Simulation summary

## gallium aluminum nitride GaAl$_{7}$N$_{8}$ (#6)
PBEsol+D3(BJ) results
computed band gap: 3.65 eV

## hexagonal-diamond Ge (#194), +3% [11$\bar{2}$0] uniaxial strain
DFT (PBE) results
energy relative to the unstrained cell: 6.562 meV/atom
uniaxial stress, positive in tension: 3.137 GPa

## δ-WN, biaxially strained by -1% in the (0001) plane
DFT-LDA results
computed band gap: 0.00 eV

## Mg4SiGe (R-3m)
DFT (PBE) results
computed band gap: 0.17 eV

## gallium telluride GaTe, ultrathin sheet, biaxial strain ε$_{∥}$ = +1%
DFT (PBEsol) results
remark: without LO-TO splitting
highest zone-center phonon: 286 cm-1

## KGeI$_{3}$ (#221)
PET-MAD-S 1.6 (machine-learned potential) results
formation energy: -0.96 eV/atom

## zirconium hafnium silicide ZrHf$_{3}$Si$_{4}$ (#47)
PET-MAD-S 1.6 (machine-learned potential) results
formation energy: -0.47 eV/atom

## chromium molybdenum oxide CrMoO$_{6}$ (#6)
LDA+U results
computed smallest direct gap: 1.584 eV

## Ge$_{3}$Si$_{3}$N$_{8}$ (#146), -1.5% [0001] uniaxial strain
PET-OMAD-S (machine-learned potential) results
volume: 10.3 Å³/atom

## gold chromium telluride AuCrTe$_{2}$ (#164)
PET-OMat-S (machine-learned potential) results
volume: 23.7 Å³/atom

## copper tin zinc oxide CuSn$_{2}$ZnO$_{4}$ (#99), external pressure of 2 GPa
r2SCAN+rVV10 results
volume: 13.6 Å³/atom

## CdZnSe2 (Cm), -2.4% biaxial strain in the (001) plane, other dimensions held
DFT (PBEsol) results
remark: doubtful
energy relative to the unstrained cell: 12.88 meV/atom

## wurtzite MgTe (#186), biaxially strained by -1.2% in the (0001) plane
PBE0@PBE results
computed band gap: 3.98 eV
measured: unstrained MgTe (β, wurtzite, P63mc): band gap = 3.49 eV (direct)

## lead bismuth telluride PbBi$_{2}$Te$_{4}$, ultrathin sheet
TPSS results
computed smallest direct gap: 1.342 eV

## scandium indium nitride Sc$_{4}$InN$_{5}$ (#166), biaxially strained by +2% in the (0001) plane
DFT-LDA results
remark: doubtful
energy relative to the unstrained cell: 12.97 meV/atom

## calcite-type MgCO$_{3}$, biaxially strained by +1% in the (0001) plane
DFT (PBE) results
static dielectric constant: 7.3
measured: unstrained MgCO3 (R-3c): static permittivity = 8.1 (298 K)

## barium strontium titanium oxide BaSr$_{2}$Ti$_{3}$O$_{9}$ (#164), biaxially strained by -2% in the (0001) plane
rigid-ion Morse (force field) results
volume: 12.0 Å³/atom

## Hf3N2O3 (Cmcm)
PBE0@PBE results
computed band gap: 5.42 eV

## tantalum niobium nitride Ta$_{4}$Nb$_{2}$N$_{3}$ (#8), biaxially strained by +1% in the (001) plane
DFT (PBE) results
density of states within about 0.2 eV of the Fermi level: 0.377 states/eV per atom

## SrPbTi2O6 (Pmm2), +1.2% uniaxial strain along [010]
DFT (PBE) results
remark: doubtful
electron effective mass: 0.93 m_e

## copper indium aluminum oxide Cu$_{3}$In$_{2}$AlO$_{6}$ (#12), biaxially strained by +1% in the (001) plane
DFT (PBEsol) results
computed band gap: 0.60 eV

## WMo (Cmm2)
optB88-vdW results
density of states within about 0.2 eV of the Fermi level: 0.539 states/eV per atom

## β-Sn$_{3}$N$_{4}$
DFT (r2SCAN) results
bulk modulus: 126 GPa
measured: Sn3N4 (γ, spinel, Fd-3m): bulk modulus = 149 GPa (equation of state)

## Cd$_{4}$SnSiO$_{8}$ (#216)
DFT (PBE) results
shear modulus (Hill average): 35.44 GPa
Young's modulus (Hill average): 97.56 GPa
elastic constant C11: 172.3 GPa
elastic constant C12: 111.0 GPa
elastic constant C44: 39.02 GPa

## CsPbClBr$_{2}$ (#123)
DFT (PBE) results
hole mass (harmonic mean over directions): 0.183 m_e

## scandium aluminum gallium oxide Sc$_{2}$AlGaO$_{6}$ (#146), constrained to the V$_{2}$AlGaO$_{6}$ lattice
DFT (PBEsol) results
computed smallest direct gap: 4.689 eV

## AlBNAs (#160), biaxially strained by -1.5% in the (0001) plane
DFT (r2SCAN) results
volume: 12.1 Å³/atom

## TiZrNTe$_{2}$, ultrathin sheet
DFT (PBE) results
remark: doubtful
work function: 4.34 eV

## GeF$_{2}$ (#62)
rev-vdW-DF2 results
density: 3.834 g/cm³
mean distance to the nearest neighbour: 1.904 Å
lattice constant a: 8.338 Å
lattice constant b: 5.310 Å
lattice constant c: 4.329 Å
shortest distance from Ge to another atom: 1.859 Å
measured: GeF2 (orthorhombic, P212121): density = 3.64 g/cm³ (298 K)

## BiOI, sheet, +2% uniaxial strain along a shortest lattice vector
DFT-LDA results
ionization potential: 6.38 eV

## barium zirconium tin oxide Ba$_{3}$ZrSn$_{2}$O$_{9}$ (#123), biaxially strained by +2.4% in the (001) plane
DFT (PBE) results
remark: doubtful
hole mass (harmonic mean over directions): 1.261 m_e

## MnS2 (Pa-3)
SCAN results
magnetic moment: 0.33 μB/atom